Calculations on a surface Ru atom (bonded to 9 Ru, and to Cl of the adsorbate; level with the adsorbate-free surface's top heavy atom; one of 6 alike) beside reacted GaCl3 (split into ClGa (on Ru) and 2 × Cl (on Ru)) on bare Ru(0001) (coverage 0.99 per nm²) with r²SCAN+rVV10 (remark: other products may be lower) yield a shortest bond length Ru-Ru of 2.58 Å, a longest bond length Ru-Ru of 2.73 Å and a bond length Ru-Cl (to the adsorbate) of 2.47 Å.